First-principles data

At the r²SCAN level, BeTi(BO3)2 (R-3, No. 148) shows a bulk modulus B0 of 194 GPa.